Calculated properties

With PBEsol, we obtain for aluminum grain boundary diffusion in fcc copper at the Σ9 (221)[1-10] symmetric tilt GB (remark: the same calculation in r2SCAN missed its lab check) a substitutional aluminum energy relative to the most stable aluminum state there of 0.00 eV, an excess energy of the Al_Cu–V_Cu defect complex over the most favorable Al state there of 0.46 eV and an energy of interstitial or interstitialcy Al above the most favourable Al configuration there of 0.98 eV.

Calculations on a C atom (bonded to 3 H and Al; one of 3 alike) of intact adsorbed AlMe3 on β-Si3N4(0001) with 6.0 F and 6.0 NH per nm² (coverage 0.67 per nm²) with PBEsol ΔSCF on r2SCAN+rVV10 geometries (remark: its lab check passed, but had no case like this; at best metastable, as a reacted form is lower) yield a C 1s core-level binding energy (CLBE, from the surface's pre-adsorption vacuum level, aligned to one measured peak) of 288.22 eV.

With a mean-field microkinetic model on rev-vdW-DF2 (worse than guessing on published processes), we obtain for three-step thermal ALD of Ni on the Ni(111) surface with sequential Ni(CH2CHCH2)2, CH3CH2I and H2 exposures (doses: 10 Pa for 2 s then 100 Pa for 10 s then 100 Pa for 10 s, with 5 s purges) (remark: this model missed its lab check; the model has no sink for the precursor's carbon, so any that stays limits growth; the precursor may go on decomposing, so the real window may end far lower; the film may be impure; by-products leave only because the model's crowding weakens their binding) a lower limit of the ALD temperature window (scanned from 50 to 400 °C) of 150 °C.

With TASK on r2SCAN geometries, we obtain for As-doped InGaZnO4 (R3m, 11.1% of Zn sites substituted, 1.4×10²¹ cm⁻³) (crystal with Ga and Zn in separate layers, ordered array of neutral dopants, lattice fixed at undoped r2SCAN, site symmetry 1, no SOC) (remark: not checked against measurements; another form is close in energy, and other methods may prefer it) a penetration of the Fermi level into the conduction band of 1.083 eV.

With PBEsol, we obtain for C54 TiSi2 with Ru substituted on Si sites at the (101) twin boundary (areal solute density 1/0.80 nm⁻², indices referred to a cell with a < b < c) (remark: not checked against measurements) a Δ(2γ_int) per solute atom in the Rice-Wang model, solute in the as-cleaved position (negative = embrittling) of -0.67 eV.

With RPBE, we obtain for the Σ7 (321) symmetric tilt boundary about [-111] in CsCl-type RuAl with tungsten in place of aluminum (solute coverage 1.0 atoms/nm²) (remark: not checked against measurements; the solute's site lies off the boundary plane) a segregation energy from the same sort of site in bulk RuAl (negative if bound) at the most stable site of 0.19 eV.

Calculations on migration of the Cu interstitial in rutile germania (path: the lowest for long-range travel along one line, charge +1) with r2SCAN (remark: a rival form or path lies close; not checked against measurements) yield a lowest principal component of the activation elastic dipole tensor, transition state minus the orientation average of the ground state (positive if the crystal expands) of -4.0 eV, a middle principal value of the elastic dipole difference between the transition state and the orientational average of the ground state, positive for expansion of -1.3 eV and a highest principal value of the activation elastic dipole tensor (saddle point minus orientation-averaged ground state, positive for expansion) of 6.9 eV.

Calculations on La_Hf in hafnon (hafnium orthosilicate) (charge +1, spin 1, about C1 symmetry, nucleus: O with 1 Si at 1.65 Å and 2 Hf at 2.16 to 2.29 Å, 2.26 Å from the atom with the most spin) with r2SCAN on HSE06 geometries (remark: the defect's images may have set the spin's place) yield an oxygen-17 quadrupole coupling constant (QCC) of 3.57 MHz and a Voronoi spin population of the atom of 0.304 electrons.